Computed values

cubic Fe₁₃Ge₃ [#221], arsenic on the germanium site, substituted fraction x = 1/6 by PBEsol (remark: doubtful) -> total magnetization of the cell 48.56 Bohr magnetons
tetragonal Cs₂PbCrCl₆ [#87], bismuth on the lead site, substituted fraction x = 1/4 by HISS -> total magnetization of the cell 17 Bohr magnetons, max. atomic spin moment m_s 3.743 Bohr magnetons
CrAuSe4 [P2/m], Mo substituting for Cr, 1 in 4 by WC (remark: doubtful: the moment doesn't fit the electron count, so bands are partly filled on this k-mesh) -> total magnetization of the cell 0.561 Bohr magnetons, max. atomic spin moment m_s 3.131 Bohr magnetons
cubic plutonium monotelluride [#225], lutetium on the plutonium site, substituted fraction x = 1/16 by HSE06 -> total magnetization of the cell 89.42 Bohr magnetons, max. atomic spin moment m_s 5.423 Bohr magnetons
tetragonal Na₂H₄AlO₄Cl [#129], neutral sodium vacancy, supercell size: 48 atoms by TM -> total magnetization of the cell 1 Bohr magnetons, max. atomic spin moment m_s 0.118 Bohr magnetons
BaAg2VS4 [I222], neutral V vacancy, 32-atom cell by HSE06 -> total magnetization of the cell 0.751 Bohr magnetons, max. atomic spin moment m_s 0.950 Bohr magnetons
orthorhombic BTO, cesium on the barium site, substituted fraction x = 1/8 by revPBE0 (remark: doubtful) -> total magnetization of the cell 1 Bohr magnetons
monoclinic Li₂Ba₂ZrS₅ [#12], nickel on the lithium site, substituted fraction x = 1/6 by PBEsol -> total magnetization of the cell 1 Bohr magnetons, max. atomic spin moment m_s 0.683 Bohr magnetons